1. VCr3Pt12 (Im-3m): DFT-PBEsol transverse speed of sound in a polycrystal 2.583 km/s, elastic Debye temperature 353.0 K
2. ordered Sr2AsCl0.5Br0.5 (P2/m, monoclinic): DFT-PBEsol transverse speed of sound in a polycrystal 2.135 km/s, elastic Debye temperature 224.2 K